DFT results

When AlOs₂Sm₂ (Immm) is calculated with DFT-PBEsol, the energy to promote an f electron to empty band states (Hubbard-I limit) is 4.9 eV.